DFT results

Sn2Nb3Ta3 [Pmm2]
functional: PBEsol
volume: 18 Å³ per atom

Sn2ZrGeSi2N8 [Pm]
functional: MACE-MPA-0 (machine-learned potential)
volume: 14 Å³ per atom

Mg2K2SbAs [Imma]
functional: LDA
volume: 28 Å³ per atom

ilmenite-type SnMgO3
functional: PBE
volume: 12 Å³ per atom